Task: estimate the PET-MAD-S 1.6 (machine-learned potential) result for In6BiSb2Te2Se (C2/m) (remark: doubtful: the cell and its end members may not have kept one structure).
Answer: energy of mixing ΔE_mix (reference states: In6Sb3Te2Se and In6Bi3Te2Se, both in space group C2/m) -0.414 meV per atom